Calculated properties

When SnGeSi2O8 (space group P2/m) (+2.4% biaxial strain in the (001) plane, other dimensions held) is calculated with HSE06@PBE, the computed band gap is 3.36 eV.